Calculated properties

## Rb$_{2}$Ga$_{2}$As$_{2}$O in C2/m, #12
hybrid DFT (HSE06) results
volume per atom: 24.8 Å^3/atom